DFT results

crystal  case  method  remark  result
H at an interstitial site in amorphous In-Nb oxide (In:Nb = 5:1 at. ratio)  mean for 3 sites with 1 indium and 1 niobium next to the hydroxyl oxygen  HSE  a learned potential made the glass; not checked against measurements  lowest single-hop barrier (charge +1, the proton moves to another O) 0.82 eV
interstitial H in amorphous In-Si oxide (In:Si = 5:1)  mean over sites  HSE  a learned potential made the glass; not checked against measurements; only 6 of 18 sites gave a value; in r2SCAN it would probably ionise first at some sites; a larger cell would probably lower r2SCAN's barrier at some sites  lowest single-hop barrier (charge -1, from H on metal to a hydroxyl) 0.93 eV
O-vacancy defect in an a-Sn-Zn-O film composition of Sn:Zn = 1:1 (atomic)  site-averaged  DD-PBE0  a learned potential made the glass; not checked against measurements  lowest single-hop barrier (charge +2, the vacancy moves) 0.55 eV
interstitial O in a non-crystalline In-Ga-Zn mixed oxide (In:Ga:Zn = 2:1:2 by moles of metal)  site-averaged  HISS  a learned potential made the glass; not checked against measurements; it may sooner change its charge at some sites; a lower hop is often missed  lowest single-hop barrier (charge -2, the spare oxide ion moves on) 0.60 eV
substitutional chlorine impurity (Cl_O) in an amorphous oxide of In and Ga in the atomic ratio 1:1  site-averaged  HSE  a learned potential made the glass; not checked against measurements; a lower hop is often missed; one hop doesn't show how mobile it is  lowest single-hop barrier (charge +1, Cl moves to another place) 1.90 eV
interstitial H in a non-crystalline In-Ga-Mg mixed oxide (In:Ga:Mg = 1:1:1 by moles of metal)  site-averaged  HISS  a learned potential made the glass; not checked against measurements  lowest single-hop barrier (charge +1, the proton moves to another O) 0.78 eV
interstitial O in a non-crystalline In-Ga-Zn mixed oxide (In:Ga:Zn = 1:3:2 by moles of metal)  site-averaged  HSE  a learned potential made the glass; not checked against measurements; it may sooner change its charge at some sites; a lower hop is often missed  lowest single-hop barrier (charge -2, the spare oxide ion moves on) 0.94 eV
interstitial O in amorphous In-Ga-Zn oxide (In:Ga:Zn = 5:1:6)  mean over sites  DD-PBE0  a learned potential made the glass; not checked against measurements; it may sooner change its charge at most sites; a lower hop is often missed  lowest single-hop barrier (charge 0, the O-O bond passes to another pair of O) 1.50 eV